NaLi3H4Se4 (P2) was studied in HSE, where its calculated bandgap energy equals 3.8 eV.
orthorhombic KAlTe2 (Immm, no. 71) was studied in DD-r2SCANH, where its calculated bandgap energy equals 2.6 eV.
monoclinic SbAl7P2As6 (Pm, no. 6) was studied in PBEsol+D3(BJ), where its calculated bandgap energy equals 0.0 eV.
orthorhombic CuCoSnSe4 (Imma, no. 74) was studied in HSE12s, where its calculated bandgap energy equals 0.6 eV.
rhombohedral Ag6AsPO8 (R3, no. 146) was studied in AM05, where its calculated bandgap energy equals 0.4 eV.
Within TPSS, trigonal Li14P2N6O3 (P-3, no. 147) (+2.4% (0001) biaxial strain, out-of-plane dimension fixed) is found to have a calculated bandgap energy of 3.6 eV.
Within r2SCAN-L, trigonal LuCu3P2 (P-3m1, no. 164) is found to have a calculated bandgap energy of 0.0 eV.
tetragonal KAlSiO4 (I-4, no. 82) was studied in HSE, where its calculated bandgap energy equals 6.4 eV.
Within r²SCAN, rhombohedral C4Cl3CoO4Sn (R3, no. 146) is found to have a calculated bandgap energy of 3.2 eV.
Within HSE, Au3CuInBi (P3m1) is found to have a calculated bandgap energy of 0.0 eV.
Within M05, rhombohedral RaPbCl6 (R-3, no. 148) is found to have a calculated bandgap energy of 3.7 eV.
tetragonal Rb2LaReN4 (I-4, no. 82) was studied in vdW-DF-cx, where its calculated bandgap energy equals 1.9 eV.